## molybdenum sulfoselenide (P-6m2, #187)
r2SCAN and r2SCAN+rVV10 results
highest longitudinal-optic (LO) polar mode frequency: 461 cm⁻¹

## InSbS<sub>3</sub> (Pnma, #62)
r²SCAN results
binding energy E<sub>b</sub> of the Frohlich hole polaron: 51 meV
electron Fröhlich polaron binding energy: 38 meV

## CuBS<sub>2</sub> (P2<sub>1</sub>, #4)
r²SCAN results
elastic constant C<sub>46</sub>: -7.3 GPa

## barium holmium niobate (Fm-3m, #225), hole carriers
HSE06 results
peak relaxation-time-normalized power factor at 300 K: 35 ×10¹⁰ W/(m K² s)
peak relaxation-time-normalized power factor at 600 K: 63 ×10¹⁰ W/(m K² s)
peak relaxation-time-normalized power factor at 900 K: 79 ×10¹⁰ W/(m K² s)

## Cs<sub>3</sub>TaSe<sub>4</sub> (Pnma, #62), temperature: 300 K
r2SCAN+rVV10 results
lattice thermal conductivity along the a axis within a single 100 nm grain: 0.21 W/mK
lattice thermal conductivity along the b axis within a single 100 nm grain: 0.24 W/mK
κ<sub>L</sub> ∥ c (within one 100 nm grain): 0.20 W/mK

## Ba<sub>3</sub>Si<sub>2</sub>As<sub>4</sub> (C2/c, #15), conduction-band electrons
HSE06 with spin–orbit coupling results
300 K Seebeck coefficient when doped to 1e+18 carriers per cubic centimeter: -421 uV/K
300 K Seebeck coefficient when doped to 1e+19 carriers per cubic centimeter: -230 uV/K
300 K Seebeck coefficient when doped to 1e+20 carriers per cubic centimeter: -89 uV/K
300 K Seebeck coefficient when doped to 1e+21 carriers per cubic centimeter: -33 uV/K

## Cd2SnGeAs4 (I-4), at 600 K
r2SCAN+rVV10 results
κ<sub>L</sub>,a: 3.0 W/mK
lattice thermal conductivity along the b axis: 3.0 W/mK
c-axis phonon thermal conductivity k<sub>ph</sub>: 2.9 W/mK

## Ba<sub>2</sub>BiTaO<sub>6</sub> (C2/m, #12)
r²SCAN results
Δa/a (%) per 1% ΔV/V: 0.34
percent change in lattice parameter b per 1% change in volume: 0.37
Δc/c<sub>0</sub> in percent at a ΔV/V<sub>0</sub> of 1%: 0.26

## Ca<sub>2</sub>AlWO<sub>6</sub> (P2<sub>1</sub>/c, #14)
r2SCAN+U results
rms vibrational amplitude of W in the a direction at 298 K: 0.050 Å
r.m.s. amplitude of vibration of tungsten parallel to the b axis at 298 K: 0.051 Å
r.m.s. amplitude of thermal vibration of W along the c-axis at T = 298 K: 0.050 Å
rms vibrational amplitude of O in the a direction at 298 K: 0.074 Å
r.m.s. amplitude of vibration of oxygen parallel to the b axis at 298 K: 0.078 Å
r.m.s. amplitude of thermal vibration of O along the c-axis at T = 298 K: 0.075 Å

## TaVC<sub>2</sub> (R-3m, #166)
r²SCAN results
pressure derivative of the highest mode frequency: 2.3 cm-1/GPa
mode Grüneisen parameter of the highest-frequency phonon: 0.94
lowest Grüneisen parameter among modes from 50 cm-1 upward: -0.18
bulk modulus (K): 288 GPa

## cadmium(II) selenide (P6<sub>3</sub>/m, #176)
r2SCAN+rVV10 results
lattice vibrational free energy at 50 K: 20 meV atom⁻¹
lattice vibrational free energy at 100 K: 12 meV atom⁻¹
lattice vibrational free energy at 200 K: -18 meV atom⁻¹
lattice vibrational free energy at 298 K: -60 meV atom⁻¹
lattice vibrational free energy at 600 K: -231 meV atom⁻¹
lattice vibrational free energy at 1000 K: -518 meV atom⁻¹

## monoclinic tin difluoride
HSE06 results
ion-clamped dielectric constant: 3.34
RI: 1.83
linear birefringence: 0.083
normal-incidence reflectivity from ε<sub>∞</sub>: 0.086
α<sub>e</sub>: 5.52 Å³ per formula unit